First-principles data

HSE06 ΔSCF on r2SCAN geometries run on a-InGaZnO (In:Ga:Zn = 1:2:1), melt-quench model no. 5, without defects (remark: such values missed their lab check; a learned potential made the glass) finished: change in the mean binding-energy difference O 1s less In 3d (relative to crystalline In2O3) = 0.31 eV, change in the mean binding-energy difference O 1s less Ga 2p (relative to crystalline β-Ga2O3) = -0.21 eV, change in the mean binding-energy difference O 1s less Zn 2p (relative to crystalline ZnO) = -0.25 eV
LAK ΔSCF on r2SCAN geometries run on amorphous In-Ga-Zn oxide (In:Ga:Zn = 3:2:1), defect-free, quenched sample 8 (remark: such values missed their lab check; a learned potential made the glass) finished: change in the mean binding-energy difference O 1s less In 3d (relative to crystalline In2O3) = 0.18 eV, change in the mean binding-energy difference O 1s less Ga 2p (relative to crystalline β-Ga2O3) = -0.26 eV, change in the mean binding-energy difference O 1s less Zn 2p (relative to crystalline ZnO) = -0.26 eV
r2SCAN ΔSCF run on amorphous In-Ga oxide (In:Ga = 1:5), defect-free, quenched sample 8 (remark: such values missed their lab check; a learned potential made the glass) finished: change in the mean binding-energy difference O 1s less In 3d (relative to crystalline In2O3) = 0.29 eV, change in the mean binding-energy difference O 1s less Ga 2p (relative to crystalline β-Ga2O3) = -0.17 eV
r2SCAN ΔSCF run on a-InGaZnO (In:Ga:Zn = 1:1:2), melt-quench model no. 8, without defects (remark: such values missed their lab check; a learned potential made the glass) finished: change in the mean binding-energy difference O 1s less In 3d (relative to crystalline In2O3) = 0.12 eV, change in the mean binding-energy difference O 1s less Ga 2p (relative to crystalline β-Ga2O3) = -0.34 eV, change in the mean binding-energy difference O 1s less Zn 2p (relative to crystalline ZnO) = -0.50 eV
HSE06 ΔSCF on r2SCAN geometries run on amorphous oxide of In and Ga in the atomic ratio 1:2, defectless (remark: such values missed their lab check; a learned potential made the glass) finished: change in the mean binding-energy difference O 1s less In 3d (relative to crystalline In2O3, highest of 8 quenched samples) = 0.31 eV, scatter (1σ) of the change in the mean binding-energy difference O 1s less In 3d (over 8 quenched samples) = 0.09 eV
HSE06 ΔSCF on r2SCAN geometries run on amorphous oxide of In and Ga in the atomic ratio 2:1, melt-quench model no. 4, without defects (remark: such values missed their lab check; a learned potential made the glass) finished: change in the mean binding-energy difference O 1s less In 3d (relative to crystalline In2O3) = -0.05 eV, change in the mean binding-energy difference O 1s less Ga 2p (relative to crystalline β-Ga2O3) = -0.42 eV